Computed values

| Compound | Symmetry | Method | Ratio of the second-greatest to the greatest of the three principal plasma energies | Share of sunlight that a flat surface absorbs [%] | Transmittance of daylight through a film 10 nm thick [%] | Plasmonic quality −ε1/ε2 at 633 nm | Reflectance at 633 nm [%] | Contrast of the reflectance between polarisations at 633 nm [points] |
|---|---|---|---|---|---|---|---|---|
| Hg3Bi4Sb2 | P-1, triclinic | r²SCAN+rVV10 | 0.86 | 28 | 15 | 0.68 | 75 | 7 |